Calculated properties

polar orthorhombic Hf0.5Zr0.5O2 containing Ge on 3.12% of cation sites and uncompensated V_O on 3.12% of O sites, unstressed, one Zr16Hf15GeO62 SQS, uniform polarization inversion, SA-type oxygen displacement across the cation planes, Pbcm structure on the path | DFT-PBEsol (remark: not checked against measurements) | polarisation switching barrier 135.9 meV per formula unit | ΔE(reversed − initial), same dopant site occupancy 15.0 meV per formula unit | half the switched polarization along c 66.2 μC/cm2
the reaction AlBr* + H* → Al* + HBr* on Al/Sc-terminated Al3Sc(111) | optB88-vdW//rev-vdW-DF2 (remark: the same calculation in rev-vdW-DF2 missed its lab check; only an estimate, as no saddle converged; the top lies below the separated reactants or products) | transition-state energy relative to the separately adsorbed reactants 1.70 eV
cubic RuAl (ruthenium monoaluminide) (Pm-3m, no. 221), F_i center, F2 partial pressure of 1 bar, provided no compound precipitates | PBEsol on rescaled r2SCAN geometries (remark: not checked against measurements) | log10 of the equilibrium concentration of dissolved F in atoms per host atom at 100 °C -20.2 | log10 of the equilibrium concentration of dissolved F in atoms per host atom at 400 °C -12.8 | log10 of the equilibrium concentration of dissolved F in atoms per host atom at 800 °C -9.2
O vacancy decorated with 2 H atoms close to the a-Al2O3/bixbyite-In2O3(001) interface, at a depth of 1.9 Å in amorphous Al2O3 from interface 1 | DFT-HSE06 (remark: one site in one model; includes a wider rearrangement of the stack; a lower structure may be missing; the passivant doesn't stay bonded at the defect; not checked against measurements) | defect passivation energy for atom exchange with H2 molecules at a mid-gap Fermi level in bixbyite-type In2O3 (negative when exothermic) -2.70 eV
intermediate 1 in the scission of the Si-O bond of SiO2 (cluster model SiF3-OSiH3) by the HF2⁻ anion in an aqueous medium, 3 further explicit waters, etchant at 1 mol/L, associative path; at this point: adduct | ωB97M-V/SMD//B3LYP-D4 | Wiberg bond index of the Si–O bond to the leaving group 0.67 | IAO net charge q(Si) of the central atom 2.05 e | IAO atomic charge on the departing O atom -1.01 e
the reaction CH3C(O)2CHC(CH3)O* → acac* + O* on Ru(10-15), acac: acetylacetonate | harmonic transition-state theory on rev-vdW-DF2 (remark: this method missed its lab check on barriers) | 200 °C forward rate constant, log10(k/s⁻¹) 8.3 | 300 °C forward rate constant, log10(k/s⁻¹) 9.2 | 400 °C forward rate constant, log10(k/s⁻¹) 9.9 | log10 k_b (s⁻¹ per site, unit coverages) at 300 °C -0.4
hydroxylated α-cristobalite SiO2(101) (single silanols, 4.9 OH/nm²), O atom (in C3H9O3Si; bonded to 2 O) of the adsorbed product of the step O-SiMe3* + O3 → O-SiMe2(CH2-OOOH)* (earlier: SiMe3(NMe2) binds at O-H and loses NMe2 as HNMe2), θ = 0.61 nm⁻² | r2SCAN ΔSCF on r2SCAN+rVV10 geometries (remark: not checked against measurements; the product may have lower forms) | initial-state part of the O 1s shift (relative to O bonded to 2 O in gaseous O3) -4.54 eV
a-InGaZnO (In:Ga:Zn = 5:1:3), O atom (bonded to 2 In and 1 Ga at 1.80 to 2.19 Å), quenched structure 1, no defects | LAK on r2SCAN geometries (remark: such values missed their lab check; a learned potential made the glass) | electric quadrupole coupling constant C_Q of the O-17 nucleus 3.86 MHz
ZnF2(110), reaction Zn(C2H5)2* → Zn vacancy + Zn(C2H5)2(g) at a top Zn atom (originally bonded to 5 F), 1.65 nm² cell | r2SCAN+rVV10 (remark: not checked against measurements; a state may be metastable) | desorption energy of the etching product 0.77 eV
clean Mo(110) surface, surface Mo atom (bonded to 10 Mo, and to Si of the adsorbate; level with the adsorbate-free surface's top heavy atom; one of 4 alike) beside reacted SiCl2 (split into Si (on Mo) and 2 × Cl (on Mo)), θ = 0.89 nm⁻² | RPBE ΔSCF on r2SCAN+rVV10 geometries (remark: its lab check passed, but had no case like this; other products may be lower) | Mo 3d5/2 core-level binding energy relative to E_F (calibrated against one experimental peak) 227.64 eV | Mo 3d5/2 core-level shift with respect to the substrate line -0.26 eV
H_i defect in amorphous In-Ga-Zn oxide, cation ratio In:Ga:Zn = 4:1:1, model 5 (174 atoms/cell) | DD-PBE0 + transition-state theory with r2SCAN prefactors (remark: a learned potential made the glass; the activation energy is too high, to judge by measurements) | log10 diffusion coefficient (cm²/s) of the defect with charge +1 at T = 100 °C -19.7 | log10 diffusion coefficient (cm²/s) of the defect with charge +1 at T = 200 °C -16.1 | log10 diffusion coefficient (cm²/s) of the defect with charge +1 at T = 300 °C -13.7 | log10 diffusion coefficient (cm²/s) of the defect with charge +1 at T = 400 °C -11.9
C2H5* dissociation to C2H4* + H* on Si-terminated PtSi(011) (cell axes ordered b < a < c) | RPBE//rev-vdW-DF2 (remark: not checked against measurements) | reaction energy with each species adsorbed separately -0.13 eV
rutile GeO2 (P42/mnm) | DFT-HSE06 | Ge–O distance to the 4 nearest O neighbors 1.88 Å | spring constant along the Ge–O axis for each of the 4 nearest O atoms 8.5 eV/Å² | interatomic distance r between Ge and its 5th–6th closest O atoms 1.91 Å | bond-stretching force constant k between Ge and its 5th through 6th closest O atoms 5.4 eV/Å²
an O vacancy holding two H in amorphous In-Ga-Zn oxide (In:Ga:Zn = 1:4:1), mean over sites | DFT-r2SCAN (remark: a learned potential made the glass; not checked against measurements) | reaction energy per H atom for vacancy filling by H2 gas (negative if favourable), vacancy charge 0 empty and 0 filled, E_F at the conduction band minimum 0.13 eV | reaction energy per H atom for vacancy filling by H2 gas (negative if favourable), vacancy charge +2 empty and 0 filled, E_F at the conduction band minimum 0.09 eV
gas-phase protolysis Co(tmeda)Cl2 + HI → Co(tmeda)ClI + HCl, tmeda: tetramethylethylenediamine | r2SCAN-D4//ωB97X-D3(BJ) (remark: the same calculation in ωB97M-V missed its lab check on transition metals' reaction enthalpies) | enthalpy of reaction at 298 K -14.7 kJ/mol
β-trisilicon tetranitride, Si_i center, charge +3, spin 1/2, about Cs symmetry, nucleus: N with 3 Si at 1.74 Å, 3.36 Å from the atom with the most spin | r2SCAN on HSE06 geometries (remark: in a test radical the isotropic part was over 25% off the all-electron value) | isotropic hyperfine parameter A_iso of ¹⁴N 3.68 MHz | ¹⁴N anisotropic hyperfine constant b (A∥ = a + 2b) 1.97 MHz
a Si dangling bond (backed by three C) near the interface of nitrided SiO2 on the polar faces of 4H-SiC, 0.7 Å into the 4H-SiC from interface 1, the Si face, (0001), of 4H-SiC against nitrided SiO2, total charge 0, reaction: Si-H + H2O → Si-OH + H2 | RPBE (remark: one path at one site in one model; not checked against measurements) | barrier for the forward reaction 1.30 eV | E_a,rev 2.68 eV | reaction energy, ΔE -1.39 eV
LuOs2Si2 (I4/mmm) | r2SCAN+SOC (remark: not checked against measurements) | ballistic conductance per unit area across the (001) plane 0.654 ×10¹⁵ S/m² | ballistic conductance per unit area across the (100) plane 0.568 ×10¹⁵ S/m² | ballistic conductance per unit area across the (110) plane 0.540 ×10¹⁵ S/m² | ballistic conductance per unit area across the (101) plane 0.586 ×10¹⁵ S/m² | ballistic conductance per unit area across the (111) plane 0.541 ×10¹⁵ S/m² | ballistic conductance per area, mean over all planes 0.597 ×10¹⁵ S/m²
monoclinic ZrO2 (space group P21/c) with 6.25% Si on the cation sublattice, the dopants stacked plane by plane in adjacent cation planes perpendicular to the c axis of the polar phase, no external stress, supercell composition Zr30Si2O64 | DFT (LDA) (remark: not checked against measurements; the monoclinic phase is strongly distorted) | shortest lattice parameter of the pseudocubic cell 5.068 Å | intermediate pseudo-cubic cell parameter 5.130 Å | largest of the three pseudocubic cell lengths 5.300 Å
short-circuited Pt(111)/wurtzite Al0.67Sc0.33N(0001)/Pt(111) capacitor, single-domain ordered-alloy slab with 6 cation planes, minority cations forming zigzag chains, fcc platinum strained to fit the slab, atomically abrupt interfaces | RPBE on r2SCAN+rVV10 geometries (remark: the same calculation in r2SCAN+rVV10 missed its lab check; the film is so thin that its interfaces distort its middle; includes any change in the interface's bonding) | electron barrier change ΔΦ_n upon polarization switching (away from the electrode minus toward it) -0.20 eV
beta-Ga2O3 (C2/m) containing 1.6×10²¹ tantalum atoms per cubic centimeter in place of 4.17% of its gallium atoms, neutral dopant in a periodic supercell, site coordinated by 6 O, undoped r2SCAN lattice parameters, without SOC | TASK on r2SCAN geometries (remark: not checked against measurements; dopant states pin the Fermi level, so the carrier count is an estimate) | mean energy of the minority-spin Ta d level in the conduction band (above the valence band edge) 6.61 eV | bottom of the minority-spin Ta d level in the conduction band (above the valence band edge) 6.32 eV | top of the minority-spin Ta d level in the conduction band (above the valence band edge) 6.99 eV | occupancy of the minority-spin Ta d resonance in the conduction band 0.0 % | share on Ta of the minority-spin Ta d level in the conduction band 62 %
post-reaction complex for the gas-phase ligand metathesis MoO2F2 + AlH3 → MoH(O)2F + AlH2F, singlet state | ωB97X-D3(BJ) | Mayer bond order of the extra oxygen–aluminum bond connecting the two reactant fragments 0.90 | Hirshfeld charge of the first reactant fragment -0.30 e
a-InGaZnO (In:Ga:Zn = 2:1:2), O atom (neighbours Ga at 1.83 Å (which has 4 O), Ga at 1.86 Å (3 O), Zn at 1.93 Å (4 O); 2.71 Å from the defect) at an O vacancy (charge 0; the missing O was bonded to 3 In and 1 Ga; nearest metals Ga at 1.8 Å, In at 2.0 Å, In at 2.4 Å, In at 2.5 Å and Ga at 3.5 Å) | r2SCAN with half a core hole (remark: such values missed their lab check; a learned potential made the glass) | E_onset(with defect) − E_onset(without defect) for the same atom's O K-edge absorption -0.66 eV | O K-edge absorption centroid shift relative to the same atom without the defect -0.20 eV
a-InGaZnO (In:Ga:Zn = 1:3:2), O atom (bonded to 1 Ga and 2 Zn; 3.02 Å from the defect) at interstitial H (charge +1; as a hydroxyl; nearest metals Ga at 2.3 Å, Zn at 2.7 Å, In at 2.7 Å, Ga at 2.9 Å and In at 2.9 Å) | DFT-r2SCAN (remark: such values missed their lab check; a learned potential made the glass; the sign means little, as η is near 1) | electric quadrupole coupling constant C_Q of the O-17 nucleus -4.40 MHz | asymmetry parameter of the nuclear quadrupole interaction 0.98
gas-phase reaction ZnCl2(AsH3) → ZnCl2 + AsH3 | a collision-limit estimate on ωB97M(2)//PBE0-D3(BJ) (remark: not checked against measurements) | common logarithm of an upper bound on the high-pressure-limit rate constant in s⁻¹ at 200 °C 11.7 | common logarithm of an upper bound on the high-pressure-limit rate constant in s⁻¹ at 300 °C 12.3 | common logarithm of an upper bound on the high-pressure-limit rate constant in s⁻¹ at 400 °C 12.7
isolated system of one neutral technetium atom and one neutral palladium atom, lowest-energy electronic state found | scalar-relativistic r2SCAN | highest occupied molecular orbital energy at a separation of 1.3 Å -3.73 eV | highest occupied molecular orbital energy at a separation of 1.4 Å -3.79 eV | highest occupied molecular orbital energy at a separation of 1.5 Å -3.85 eV | highest occupied molecular orbital energy at a separation of 1.6 Å -3.57 eV | highest occupied molecular orbital energy at a separation of 1.8 Å -4.28 eV | highest occupied molecular orbital energy at a separation of 2 Å -4.50 eV
protonolysis reaction TiF4(g) + HI(g) → TiF3I(g) + HF(g) | transition-state theory with Eckart tunneling on ωB97M-V//ωB97X-D3(BJ) (remark: this method missed its lab check on rates) | log10 of the per-collision reaction probability at 100 °C in the high-pressure limit -13.1 | log10 of the per-collision reaction probability at 200 °C in the high-pressure limit -11.0 | log10 of the per-collision reaction probability at 300 °C in the high-pressure limit -9.7 | log10 of the per-collision reaction probability at 400 °C in the high-pressure limit -8.7
aqueous conversion of [CuBr(H2O)3] (distorted tetrahedral, singlet) to [CuBr(H2O)] (linear, singlet), H₂O(l) used to balance the equation | PBE0-D3(BJ)/SMD//B3LYP-D4 with no outer waters (remark: not checked against measurements) | standard Gibbs free energy change at 25 °C -18.1 kJ/mol
H-terminated Si(110) (one H per surface Si atom), band of the Mo-Cl stretch of Cl bonded to Mo (mixed with the motion of the slab's own bonds; one mode per cell) at the reacting site after the step Si-H* + MoO2Cl2 → Si-MoO2Cl* + HCl, supercell cross-section 1.3 nm² | DFT-PBEsol (remark: not checked against measurements; a dipole slope is far from the other methods'; the product may have lower forms; rough, from few k-points) | total in-plane IR intensity per cell (both components added) 1.6 km/mol
single Cu adatom at a type-A step edge (square microfacet) of Al(111) | DFT-PBEsol | adatom energy at the step bottom relative to the terrace -0.975 eV
WS2 (tungsten(IV) sulfide), recoil event initiated on the sulfur sublattice, 2H polytype, bonded to 3 W, 150-atom cell at 0 K, at r2SCAN+rVV10's lattice, kicked about 3° off the line of one of its bonds, away from that neighbour, 98° from pointing at a bonded neighbour, 133° from the c axis, on a line that passes 0.3 Å from the S atom 4.8 Å ahead, one trajectory after a recoil of 9.95 eV | PBEsol on r2SCAN geometries (remark: not checked against measurements) | stored energy E_stored of the displacement damage after structural relaxation 6.07 eV
F⁻ production by DEA to gas-phase CH2FCF3 with CH2FCF2 as the neutral fragment, parent molecule: 1,1,1,2-tetrafluoroethane | PBE0-D3(BJ)//ωB97X-D3(BJ) (remark: not checked against measurements) | thermochemical threshold at 0 K 1.98 eV